Task: estimate the r2SCAN result for a free-standing 1.04 nm thick (100) film of RuAl [Pm-3m] (7 atomic layers, both faces Al-terminated, with 5.6 Cl atoms/nm² adsorbed in an ordered layer on the top face, 300 K, current along [010], by projection on atomic spheres).
Answer: share of the ballistic conductance (on the adsorbed Cl) 0.9 %, share of the ballistic conductance (layer 1 from the top, Al) 1.3 %, share of the ballistic conductance (layer 2 from the top, Ru) 35.4 %, share of the ballistic conductance (layer 3 from the top, Al) 1.1 %, share of the ballistic conductance (layer 4 from the top, Ru) 41.5 % and share of the ballistic conductance (layer 5 from the top, Al) 0.9 %

Q: What does r2SCAN give for a freestanding (100) thin film (t = 0.77 nm) of cubic Ir [Fm-3m] (4 atomic layers, with 6.7 H atoms/nm² adsorbed in an ordered layer on the top face, 300 K, current along [011], by projection on atomic spheres)?
A: The share of the ballistic conductance (on the adsorbed H) is 0.1 %, the share of the ballistic conductance (layer 1 from the top) is 28.3 %, the share of the ballistic conductance (layer 2 from the top) is 19.7 %, the share of the ballistic conductance (layer 3 from the top) is 21.0 % and the share of the ballistic conductance (layer 4 from the top) is 30.9 %.

Q: What does r2SCAN give for a freestanding (111) thin film (t = 1.15 nm) of cubic Nb [Im-3m] (12 atomic layers, 300 K, current along [10-1], by projection on atomic spheres) (remark: magnetic here, unlike the bulk, perhaps spuriously; functionals differ widely on its moments)?
A: The share of the ballistic conductance (layer 1 from the top) is 8.7 %, the share of the ballistic conductance (layer 2 from the top) is 10.4 %, the share of the ballistic conductance (layer 3 from the top) is 6.5 %, the share of the ballistic conductance (layer 4 from the top) is 7.7 %, the share of the ballistic conductance (layer 5 from the top) is 9.3 % and the share of the ballistic conductance (layer 6 from the top) is 7.5 %.

Q: What does r2SCAN give for a freestanding (0001) thin film (t = 1.85 nm) of hexagonal WC [P-6m2] (13 atomic layers, both faces W-terminated, 300 K, current along [11-20], by projection on atomic spheres)?
A: The share of the ballistic conductance (layer 7 from the top, W) is 7.6 %.

Task: estimate the r2SCAN result for a freestanding (010) thin film (t = 3 nm) of orthorhombic NiSi [Pnma] (18 atomic layers, 300 K, current along [100], by projection on atomic spheres).
Answer: share of the ballistic conductance (layer 1 from the top, Ni/Si) 7.7 %, share of the ballistic conductance (layer 2 from the top, Ni/Si) 5.5 %, share of the ballistic conductance (layer 3 from the top, Ni/Si) 5.1 %, share of the ballistic conductance (layer 4 from the top, Ni/Si) 5.1 %, share of the ballistic conductance (layer 5 from the top, Ni/Si) 5.2 % and share of the ballistic conductance (layer 6 from the top, Ni/Si) 5.3 %

Q: What does r2SCAN give for a freestanding NW (wire axis ∥ [110], D = 1.65 nm) of tetragonal WSi2 [I4/mmm] (72 atoms per repeat, as W24Si48, 300 K, current along the wire, by projection on atomic spheres) (remark: magnetic here, unlike the bulk, perhaps spuriously; functionals differ widely on its moments; its moments gain little, and may vanish with more k-points; the k-mesh may miscount a channel)?
A: The share of the ballistic conductance (on the undercoordinated atoms) is 67.0 %.

Task: estimate the PBEsol result for a free-standing 1.11 nm thick (110) film of Pt [Fm-3m] (8 atomic layers, 300 K, current along [1-10], by projection on atomic spheres).
Answer: share of the ballistic conductance (layer 1 from the top) 14.4 %, share of the ballistic conductance (layer 2 from the top) 12.7 %, share of the ballistic conductance (layer 3 from the top) 11.8 % and share of the ballistic conductance (layer 4 from the top) 11.1 %

Q: What does r2SCAN give for a freestanding NW (wire axis ∥ [110], D = 1.03 nm) of cubic Ag [Fm-3m] (14 atoms per repeat, 300 K, current along the wire, by projection on atomic spheres)?
A: The share of the ballistic conductance (on the undercoordinated atoms) is 69.0 %.

Task: estimate the r2SCAN result for a freestanding (100) thin film (t = 1.86 nm) of cubic AlNi [Pm-3m] (13 atomic layers, both faces Al-terminated, 300 K, current along [010], by projection on atomic spheres).
Answer: share of the ballistic conductance (layer 1 from the top, Al) 2.4 %, share of the ballistic conductance (layer 2 from the top, Ni) 14.5 %, share of the ballistic conductance (layer 3 from the top, Al) 1.3 %, share of the ballistic conductance (layer 4 from the top, Ni) 13.5 %, share of the ballistic conductance (layer 5 from the top, Al) 1.4 % and share of the ballistic conductance (layer 6 from the top, Ni) 16.2 %

Task: estimate the r2SCAN result for a freestanding (111) thin film (t = 3.1 nm) of cubic Cu [Fm-3m] (15 atomic layers, with 9 N atoms/nm² adsorbed in an ordered layer on the top face, 300 K, current along [10-1], by projection on atomic spheres) (remark: the adsorbed layer is unstable against desorbing as molecules).
Answer: share of the ballistic conductance (layer 6 from the top) 6.5 %, share of the ballistic conductance (layer 7 from the top) 6.4 %, share of the ballistic conductance (layer 8 from the top) 6.5 %, share of the ballistic conductance (layer 9 from the top) 6.5 %, share of the ballistic conductance (layer 10 from the top) 6.4 % and share of the ballistic conductance (layer 11 from the top) 6.4 %

Task: estimate the r2SCAN result for a freestanding (111) thin film (t = 4.04 nm) of cubic NiSi2 [Fm-3m] (39 atomic layers, both faces Si-terminated and cut 0.78 Å above the next Ni layer, 300 K, current along [10-1], by projection on atomic spheres).
Answer: share of the ballistic conductance (layer 37 from the top, Si) 0.9 %, share of the ballistic conductance (layer 38 from the top, Ni) 5.3 % and share of the ballistic conductance (layer 39 from the top, Si) 2.2 %

Task: estimate the r2SCAN result for a freestanding (110) thin film (t = 1.13 nm) of tetragonal MoSi2 [I4/mmm] (5 atomic layers, 300 K, current along [1-1-1], by projection on atomic spheres).
Answer: share of the ballistic conductance (layer 1 from the top, Mo/Si) 43.1 %, share of the ballistic conductance (layer 2 from the top, Mo/Si) 4.6 % and share of the ballistic conductance (layer 3 from the top, Mo/Si) 4.6 %

Q: What does r2SCAN give for a free-standing 0.59 nm thick (001) film of NbAs [I41md] (4 atomic layers, unlike faces with the top one Nb-terminated, with 8.3 O atoms/nm² adsorbed in an ordered layer on the top face, 300 K, current along the more conductive in-plane <100> axis, by projection on atomic spheres)?
A: The share of the ballistic conductance (on the adsorbed O) is 2.8 %, the share of the ballistic conductance (layer 1 from the top, Nb) is 59.9 %, the share of the ballistic conductance (layer 2 from the top, As) is 2.8 %, the share of the ballistic conductance (layer 3 from the top, Nb) is 26.3 % and the share of the ballistic conductance (layer 4 from the top, As) is 8.3 %.

Task: estimate the r2SCAN result for a freestanding (100) thin film (t = 0.85 nm) of cubic TiN [Fm-3m] (4 atomic layers, 300 K, current along [011], by projection on atomic spheres).
Answer: share of the ballistic conductance (layer 1 from the top, Ti/N) 24.5 % and share of the ballistic conductance (layer 2 from the top, Ti/N) 25.5 %

Q: What does r2SCAN give for a free-standing 1.33 nm diameter [111] nanowire of IrAl [Pm-3m] (54 atoms per repeat, as Al27Ir27, 300 K, current along the wire, by projection on atomic spheres) (remark: magnetic here, unlike the bulk, perhaps spuriously; functionals differ widely on its moments; its moments gain little, and may vanish with more k-points; the k-mesh may miscount a channel)?
A: The share of the ballistic conductance (on the undercoordinated atoms) is 72.0 %.

Task: estimate the r2SCAN result for a freestanding (111) thin film (t = 3.07 nm) of cubic ScAl3 [Pm-3m] (13 atomic layers, with 3.5 H atoms/nm² adsorbed in an ordered layer on the top face, 300 K, current along [10-1], by projection on atomic spheres).
Answer: share of the ballistic conductance (layer 12 from the top, Al/Sc) 8.1 % and share of the ballistic conductance (layer 13 from the top, Al/Sc) 8.6 %

Task: estimate the r2SCAN result for a freestanding (100) thin film (t = 0.83 nm) of orthorhombic IrSi [Pnma] (9 atomic layers, both faces Si-terminated and cut 1.00 Å above the next Ir layer, 300 K, current along [010], by projection on atomic spheres).
Answer: share of the ballistic conductance (layer 1 from the top, Si) 2.1 %, share of the ballistic conductance (layer 2 from the top, Ir) 30.5 %, share of the ballistic conductance (layer 3 from the top, Si) 1.1 %, share of the ballistic conductance (layer 4 from the top, Si) 1.3 % and share of the ballistic conductance (layer 5 from the top, Ir) 30.0 %

Q: What does r2SCAN give for a freestanding (001) thin film (t = 3.05 nm) of tetragonal AlTi [P4/mmm] (indices of the four-atom cell, 15 atomic layers, both faces Al-terminated, 300 K, current along [1-10], by projection on atomic spheres)?
A: The share of the ballistic conductance (layer 1 from the top, Al) is 1.1 %, the share of the ballistic conductance (layer 2 from the top, Ti) is 10.1 %, the share of the ballistic conductance (layer 3 from the top, Al) is 0.7 %, the share of the ballistic conductance (layer 4 from the top, Ti) is 14.6 %, the share of the ballistic conductance (layer 5 from the top, Al) is 0.7 % and the share of the ballistic conductance (layer 6 from the top, Ti) is 14.6 %.

Task: estimate the r2SCAN result for a free-standing 0.54 nm thick (010) film of PtSi [Pnma] (3 atomic layers, 300 K, current along [100], by projection on atomic spheres).
Answer: share of the ballistic conductance (layer 1 from the top, Pt/Si) 37.2 % and share of the ballistic conductance (layer 2 from the top, Pt/Si) 25.6 %

Task: estimate the r2SCAN result for a freestanding (111) thin film (t = 0.61 nm) of cubic CoSi2 [Fm-3m] (6 atomic layers, both faces Si-terminated and cut 0.77 Å above the next Co layer, with 8.2 F atoms/nm² adsorbed in an ordered layer on the top face, 300 K, current along [10-1], by projection on atomic spheres).
Answer: share of the ballistic conductance (layer 6 from the top, Si) 7.9 %

Q: What does r2SCAN give for a freestanding NW (wire axis ∥ [111], D = 0.96 nm) of cubic AlRh [Pm-3m] (28 atoms per repeat, as Al14Rh14, 300 K, current along the wire, by projection on atomic spheres)?
A: The share of the ballistic conductance (on the undercoordinated atoms) is 82.0 %.

Q: What does r2SCAN give for a freestanding (110) thin film (t = 1.17 nm) of cubic Ta [Im-3m] (5 atomic layers, with 6.5 O atoms/nm² adsorbed in an ordered layer on the top face, 300 K, current along [1-1-1], by projection on atomic spheres)?
A: The share of the ballistic conductance (on the adsorbed O) is 1.6 %, the share of the ballistic conductance (layer 1 from the top) is 19.1 %, the share of the ballistic conductance (layer 2 from the top) is 17.7 %, the share of the ballistic conductance (layer 3 from the top) is 20.4 %, the share of the ballistic conductance (layer 4 from the top) is 17.9 % and the share of the ballistic conductance (layer 5 from the top) is 23.3 %.

Q: What does PBEsol give for a freestanding NW (wire axis ∥ [100], D = 1.74 nm) of cubic AlCo [Pm-3m] (60 atoms per repeat, as Al30Co30, 300 K, current along the wire, by projection on atomic spheres) (remark: the k-mesh may miscount a channel)?
A: The share of the ballistic conductance (on the undercoordinated atoms) is 64.0 %.

Task: estimate the r2SCAN result for a freestanding NW (wire axis ∥ [0001], D = 0.87 nm) of hexagonal TaN [P-6m2] (16 atoms per repeat, as Ta8N8, 300 K, current along the wire, by projection on atomic spheres) (remark: magnetic here, unlike the bulk, perhaps spuriously; another spin state competes).
Answer: share of the ballistic conductance (on the undercoordinated atoms) 81.0 %